When CoNi2Cu4 (space group R-3m) is calculated with DFT-r2SCAN, the D_calc is 9.24 g/cm^3, the decomposition energy (negative if stable) is 20 meV atom⁻¹, the energy of cohesion is 4.22 eV/atom and the DOS at the Fermi level is 0.61 per eV per atom.